Simulation summary

NiZrHfS<sub>4</sub> in Cm, no. 8, +2% (001) biaxial strain by PBEsol (remark: without LO-TO splitting) -> ω<sub>max</sub>(Γ) 380 cm^-1
Sr<sub>2</sub>Ba<sub>2</sub>AsSbBr<sub>2</sub> in P2/m, no. 10 by r2SCAN -> crystallographic density D<sub>x</sub> 4.352 g/cm3, ⟨d<sub>NN</sub>⟩ 3.264 angstrom, a 8.165 angstrom, cell parameter along the b axis 4.799 angstrom, unit cell dimension c 8.305 angstrom, angle β between the conventional lattice vectors a and c 109.0 °
AuNO<sub>2</sub>F<sub>6</sub> in P2/m, no. 10 by HSE06+D3(BJ) -> lowest optical-branch frequency at the BZ center (negative for an imaginary mode) 29.60 cm^-1
CuMgP in F-43m, no. 216 by HSE06 (remark: doubtful: it includes the strain energy of another functional's geometry) -> E<sub>form</sub> -0.49 eV per atom
Ca<sub>6</sub>S<sub>5</sub>Se in C2/m, no. 12 by HSE06 -> calculated minimum direct energy gap 3.953 eV
Ni<sub>2</sub>Mg<sub>2</sub>Ca in I4/mmm, no. 139 by SCAN -> DOS within ~0.2 eV of E<sub>F</sub> 0.441 states/eV per atom
GaPtCoTi in I-4m2, no. 119, under 4 GPa by HSE06 -> atomic volume 13.2 Å3/atom
Zn<sub>4</sub>PbS<sub>4</sub>Te in R3m, no. 160 by r2SCAN (remark: doubtful: the gap is so narrow that the bands may be inverted) -> CBM effective mass 0.78 m_e
Ti2TaMo3 in Cmmm, -1% uniaxial strain along [100] by HSE06 (remark: without LO-TO splitting) -> ω<sub>max</sub>(Γ) 259 cm^-1
tetragonal SiS2 in I-42d, +1.12% shear strain between [110] and [001] by PBEsol -> lowest optical-branch frequency at the BZ center (negative for an imaginary mode) 114.5 cm^-1, average high-frequency dielectric constant 5.510, orientationally averaged refractive index in the long-wavelength limit 2.347
H<sub>4</sub>SnAs<sub>2</sub>F<sub>2</sub> in C2/m, no. 12 by rVV10 (remark: without LO-TO splitting) -> ω<sub>max</sub>(Γ) 2182 cm^-1
SnZnCdO<sub>4</sub> in Imma, no. 74 by r2SCAN (remark: doubtful) -> hole effective mass m<sub>h</sub>* harmonically averaged over directions 2.003 m_e
Cd<sub>2</sub>SiO<sub>4</sub> in I4/mmm, no. 139 by HISS -> calculated minimum direct energy gap 4.923 eV
Ge<sub>2</sub>In<sub>2</sub>STe<sub>4</sub> in P-3m1, no. 164, at the lattice parameters of Sn<sub>2</sub>In<sub>2</sub>STe<sub>4</sub> by r2SCAN+rVV10 -> lowest optical-branch frequency at the BZ center (negative for an imaginary mode) -146.1 cm^-1
In<sub>2</sub>B<sub>3</sub>P<sub>4</sub>As in R3m, no. 160 by HSE12s -> atomic volume 16.4 Å3/atom
Sn<sub>2</sub>AgCuSc<sub>2</sub>S<sub>6</sub> in Cm, no. 8, +1% axial strain in the [100] direction by PET-OMAD-S (machine-learned potential) -> strain-induced change in total energy 0.249 meV per atom, uniaxial stress (tension positive) 0.411 GPa